DFT results

formula	space group	system	method	remark	result
HfSnGe2O8	C2/m	S substituting for O (next to 1 Ge, 1 Hf and 1 Sn), 1 in 24	DFT (r2SCAN)	doubtful: the cell isn't fully relaxed	ΔE_sub 5.05 eV
tetragonal Ti2FeIr	P4/mmm	-	PET-OMat-S (machine-learned potential)	-	lowest ω_opt(Γ) (< 0 if imaginary) 134.2 cm⁻¹
Bi2Sb4Se4Te5	Cm	-	PET-OMAD-S+D3(BJ) (machine-learned potential)	without LO-TO splitting	highest phonon wavenumber at q = 0 (without LO–TO splitting) 177 cm⁻¹
hexagonal Ti2Al	P63/mmc	(10-10) facet, d_slab = 7.8 Å	DFT (LDA)	doubtful: it includes the strain energy of another functional's geometry	γ_surf 2.52 J/m²
rhombohedral TiMoC	R3m	(11-20) facet, d_slab = 7.5 Å	DFT (LDA)	doubtful: it includes the strain energy of another functional's geometry	γ_surf 3.42 J/m²
rhombohedral YScO2	R-3m	(10-10) facet, d_slab = 10.2 Å	DFT-PBEsol	-	γ_surf 1.17 J/m²
orange HgI2	I41/amd	2D slab, layer number N = 1	HISS	-	conduction band minimum below the vacuum level 4.10 eV
trigonal Nb2C	P-3m1	-	DFT (r2SCAN)	-	DOS within ~0.2 eV of EF 0.337 states/eV per atom; average vF 3.083 10⁵ m/s
hexagonal CaIrO3	P6322	Sb-for-Ir substitution, 1 of 6 replaced	hybrid DFT (HSE06)	doubtful: it includes the strain energy of another functional's geometry	ΔE_sub -1.99 eV
tetragonal ordered Cs0.8K0.2Au	P4/mmm	-	DFT (r2SCAN)	-	CBM effective mass 0.29 m_e
hexagonal TiZn3	P63/mmc	(0001) facet, d_slab = 8.5 Å	MS0	-	E_vac − EF 4.00 eV
trigonal Ir2Rh7	P-31m	Fe-for-Ir substitution, 1 of 6 replaced	DFT-PBEsol	-	DOS within ~0.4 eV of EF 1.233 states/eV per atom; spin polarisation of the electronic states near the Fermi level 4.74 %; cell spin magnetic moment 1.83 Bohr magnetons; maximum spin magnetic moment on a single atom 2.494 Bohr magnetons